Simulation summary

Compound & Symmetry & Case & Functional & Result \\
\hline
Ge$_{2}$Te$_{3}$ & P1, triclinic & - & AMSET without the carriers' screening of phonons (r2SCAN's bands fitted to HSE06's, with spin-orbit coupling) & relative contribution of polar optical phonons to electron scattering in the pure crystal at 600 K 89 %; ratio of the maximum n-type power factor along the best axis to the worst-axis power factor at the same carrier concentration (AMSET, 600 K) 3.6; peak n-type thermoelectric power factor S²σ at 600 K along the most favorable axis, from AMSET 13.0 μW/(cm K²); electrical conductivity σ calculated with AMSET for 10¹⁹ cm⁻³ electron doping at 600 K 12 S/cm; AMSET-calculated mobility at 600 K for an electron concentration of 10¹⁹ cm⁻³ 8 cm²/Vs \\
Zn$_{2}$MgN$_{2}$ & P-3m1, trigonal & - & AMSET without the carriers' screening of phonons (r2SCAN's bands fitted to HSE06's, with spin-orbit coupling) & relative contribution of polar optical phonons to electron scattering in the pure crystal at 600 K 99 %; ratio of the maximum n-type power factor along the best axis to the worst-axis power factor at the same carrier concentration (AMSET, 600 K) 1.4; peak n-type thermoelectric power factor S²σ at 600 K along the most favorable axis, from AMSET 3.4 μW/(cm K²); electrical conductivity σ calculated with AMSET for 10¹⁹ cm⁻³ electron doping at 600 K 136 S/cm; AMSET-calculated mobility at 600 K for an electron concentration of 10¹⁹ cm⁻³ 85 cm²/Vs \\
GaSbTe & Pnma, orthorhombic & temperature: 600, bands: hse06, carriers: electrons, doping: 19 & AMSET without the carriers' screening of phonons (r2SCAN's bands fitted to HSE06's, with spin-orbit coupling) & relative contribution of polar optical phonons to electron scattering in the pure crystal at 600 K 89 %; inverse electron lifetime due to polar phonons in the impurity-free crystal at 600 K 27.1 per ps; electrical conductivity σ calculated with AMSET for 10¹⁹ cm⁻³ electron doping at 600 K 261 S/cm; Seebeck coefficient calculated with AMSET at 600 K and an electron concentration of 10¹⁹ cm⁻³ -202 uV/K \\
GeAsSe & Pnna, orthorhombic & - & AMSET without the carriers' screening of phonons (r2SCAN's bands fitted to HSE06's, with spin-orbit coupling) & relative contribution of polar optical phonons to electron scattering in the pure crystal at 600 K 89 %; ratio of the maximum n-type power factor along the best axis to the worst-axis power factor at the same carrier concentration (AMSET, 600 K) 1.3; peak n-type thermoelectric power factor S²σ at 600 K along the most favorable axis, from AMSET 14.7 μW/(cm K²); electrical conductivity σ calculated with AMSET for 10¹⁹ cm⁻³ electron doping at 600 K 51 S/cm; AMSET-calculated mobility at 600 K for an electron concentration of 10¹⁹ cm⁻³ 32 cm²/Vs \\
Cd$_{2}$MgSb$_{6}$ & F222, orthorhombic & temperature: 600, bands: hse06, carriers: electrons, doping: 19 & AMSET without the carriers' screening of phonons (r2SCAN's bands fitted to HSE06's, with spin-orbit coupling) & relative contribution of polar optical phonons to electron scattering in the pure crystal at 600 K 94 %; inverse electron lifetime due to polar phonons in the impurity-free crystal at 600 K 34.6 per ps; electrical conductivity σ calculated with AMSET for 10¹⁹ cm⁻³ electron doping at 600 K 424 S/cm; Seebeck coefficient calculated with AMSET at 600 K and an electron concentration of 10¹⁹ cm⁻³ -133 uV/K \\
CuAsTeSe & Pnma, orthorhombic & temperature: 600, bands: hse06, carriers: electrons, doping: 19 & AMSET without the carriers' screening of phonons (r2SCAN's bands fitted to HSE06's, with spin-orbit coupling) & relative contribution of polar optical phonons to electron scattering in the pure crystal at 600 K 76 %; inverse electron lifetime due to polar phonons in the impurity-free crystal at 600 K 33.8 per ps; Seebeck coefficient calculated with AMSET at 600 K and an electron concentration of 10¹⁹ cm⁻³ -319 uV/K \\
stannite Cu2HgGeS4 & I-42m & - & AMSET without the carriers' screening of phonons (r2SCAN's bands fitted to HSE06's, with spin-orbit coupling) & relative contribution of polar optical phonons to electron scattering in the pure crystal at 600 K 94 %; ratio of the maximum n-type power factor along the best axis to the worst-axis power factor at the same carrier concentration (AMSET, 600 K) 1.1; peak n-type thermoelectric power factor S²σ at 600 K along the most favorable axis, from AMSET 6.0 μW/(cm K²); electrical conductivity σ calculated with AMSET for 10¹⁹ cm⁻³ electron doping at 600 K 193 S/cm; AMSET-calculated mobility at 600 K for an electron concentration of 10¹⁹ cm⁻³ 121 cm²/Vs \\
BeGeSb$_{2}$ & I-42d, tetragonal & - & AMSET without the carriers' screening of phonons (r2SCAN's bands fitted to HSE06's, with spin-orbit coupling) & relative contribution of polar optical phonons to electron scattering in the pure crystal at 600 K 92 %; ratio of the maximum n-type power factor along the best axis to the worst-axis power factor at the same carrier concentration (AMSET, 600 K) 1.9; peak n-type thermoelectric power factor S²σ at 600 K along the most favorable axis, from AMSET 72.8 μW/(cm K²); electrical conductivity σ calculated with AMSET for 10¹⁹ cm⁻³ electron doping at 600 K 454 S/cm; AMSET-calculated mobility at 600 K for an electron concentration of 10¹⁹ cm⁻³ 282 cm²/Vs \\
PbTlLiO$_{4}$ & Imma, orthorhombic & - & AMSET without the carriers' screening of phonons (r2SCAN's bands fitted to HSE06's, with spin-orbit coupling) & relative contribution of polar optical phonons to electron scattering in the pure crystal at 600 K 100 %; electrical conductivity σ calculated with AMSET for 10¹⁹ cm⁻³ electron doping at 600 K 33 S/cm; AMSET-calculated mobility at 600 K for an electron concentration of 10¹⁹ cm⁻³ 21 cm²/Vs \\
RhBiSe & P2$_{1}$3, cubic & temperature: 600, bands: hse06, carriers: electrons, doping: 19 & AMSET without the carriers' screening of phonons (r2SCAN's bands fitted to HSE06's, with spin-orbit coupling) & relative contribution of polar optical phonons to electron scattering in the pure crystal at 600 K 88 %; inverse electron lifetime due to polar phonons in the impurity-free crystal at 600 K 26.8 per ps; electrical conductivity σ calculated with AMSET for 10¹⁹ cm⁻³ electron doping at 600 K 80 S/cm; Seebeck coefficient calculated with AMSET at 600 K and an electron concentration of 10¹⁹ cm⁻³ -497 uV/K \\
Cu3TaTe4 & Fmm2 & - & AMSET without the carriers' screening of phonons (r2SCAN's bands fitted to HSE06's, with spin-orbit coupling) & relative contribution of polar optical phonons to electron scattering in the pure crystal at 600 K 94 %; ratio of the maximum n-type power factor along the best axis to the worst-axis power factor at the same carrier concentration (AMSET, 600 K) 1.8; peak n-type thermoelectric power factor S²σ at 600 K along the most favorable axis, from AMSET 36.7 μW/(cm K²); electrical conductivity σ calculated with AMSET for 10¹⁹ cm⁻³ electron doping at 600 K 38 S/cm; AMSET-calculated mobility at 600 K for an electron concentration of 10¹⁹ cm⁻³ 24 cm²/Vs \\
Sn$_{2}$NaCsSb$_{2}$ & R-3m, rhombohedral & - & AMSET without the carriers' screening of phonons (r2SCAN's bands fitted to HSE06's, with spin-orbit coupling) & relative contribution of polar optical phonons to electron scattering in the pure crystal at 600 K 90 %; ratio of the maximum n-type power factor along the best axis to the worst-axis power factor at the same carrier concentration (AMSET, 600 K) 1.9; peak n-type thermoelectric power factor S²σ at 600 K along the most favorable axis, from AMSET 45.7 μW/(cm K²); electrical conductivity σ calculated with AMSET for 10¹⁹ cm⁻³ electron doping at 600 K 99 S/cm; AMSET-calculated mobility at 600 K for an electron concentration of 10¹⁹ cm⁻³ 61 cm²/Vs \\
In4Ga4GeSiTe8 & P-4 & temperature: 600, bands: hse06, carriers: electrons, doping: 19 & AMSET without the carriers' screening of phonons (r2SCAN's bands fitted to HSE06's, with spin-orbit coupling) & relative contribution of polar optical phonons to electron scattering in the pure crystal at 600 K 94 %; inverse electron lifetime due to polar phonons in the impurity-free crystal at 600 K 37.2 per ps; electrical conductivity σ calculated with AMSET for 10¹⁹ cm⁻³ electron doping at 600 K 230 S/cm; Seebeck coefficient calculated with AMSET at 600 K and an electron concentration of 10¹⁹ cm⁻³ -231 uV/K \\
AlNaSbAs$_{3}$ & Pnma, orthorhombic & temperature: 600, bands: hse06, carriers: electrons, doping: 19 & AMSET without the carriers' screening of phonons (r2SCAN's bands fitted to HSE06's, with spin-orbit coupling) & relative contribution of polar optical phonons to electron scattering in the pure crystal at 600 K 92 %; inverse electron lifetime due to polar phonons in the impurity-free crystal at 600 K 88.8 per ps; electrical conductivity σ calculated with AMSET for 10¹⁹ cm⁻³ electron doping at 600 K 81 S/cm; Seebeck coefficient calculated with AMSET at 600 K and an electron concentration of 10¹⁹ cm⁻³ -292 uV/K \\
CuSbTeSe & Pnma, orthorhombic & temperature: 600, bands: hse06, carriers: electrons, doping: 19 & AMSET without the carriers' screening of phonons (r2SCAN's bands fitted to HSE06's, with spin-orbit coupling) & relative contribution of polar optical phonons to electron scattering in the pure crystal at 600 K 81 %; inverse electron lifetime due to polar phonons in the impurity-free crystal at 600 K 120.0 per ps; Seebeck coefficient calculated with AMSET at 600 K and an electron concentration of 10¹⁹ cm⁻³ -449 uV/K \\
CuAu2TaTe4 & P31 & - & AMSET without the carriers' screening of phonons (r2SCAN's bands fitted to HSE06's, with spin-orbit coupling) & relative contribution of polar optical phonons to electron scattering in the pure crystal at 600 K 81 %; ratio of the maximum n-type power factor along the best axis to the worst-axis power factor at the same carrier concentration (AMSET, 600 K) 1.2; peak n-type thermoelectric power factor S²σ at 600 K along the most favorable axis, from AMSET 6.3 μW/(cm K²); electrical conductivity σ calculated with AMSET for 10¹⁹ cm⁻³ electron doping at 600 K 4 S/cm; AMSET-calculated mobility at 600 K for an electron concentration of 10¹⁹ cm⁻³ 3 cm²/Vs \\
In$_{3}$AsSe$_{6}$ & P-1, triclinic & - & AMSET without the carriers' screening of phonons (r2SCAN's bands fitted to HSE06's, with spin-orbit coupling) & relative contribution of polar optical phonons to electron scattering in the pure crystal at 600 K 98 %; ratio of the maximum n-type power factor along the best axis to the worst-axis power factor at the same carrier concentration (AMSET, 600 K) 2.5; peak n-type thermoelectric power factor S²σ at 600 K along the most favorable axis, from AMSET 10.2 μW/(cm K²); electrical conductivity σ calculated with AMSET for 10¹⁹ cm⁻³ electron doping at 600 K 48 S/cm; AMSET-calculated mobility at 600 K for an electron concentration of 10¹⁹ cm⁻³ 30 cm²/Vs \\
Ga$_{2}$NaKSb$_{8}$ & Pmn2$_{1}$, orthorhombic & temperature: 600, bands: hse06, carriers: electrons, doping: 19 & AMSET without the carriers' screening of phonons (r2SCAN's bands fitted to HSE06's, with spin-orbit coupling) & relative contribution of polar optical phonons to electron scattering in the pure crystal at 600 K 78 %; inverse electron lifetime due to polar phonons in the impurity-free crystal at 600 K 53.2 per ps; electrical conductivity σ calculated with AMSET for 10¹⁹ cm⁻³ electron doping at 600 K 101 S/cm; Seebeck coefficient calculated with AMSET at 600 K and an electron concentration of 10¹⁹ cm⁻³ -373 uV/K \\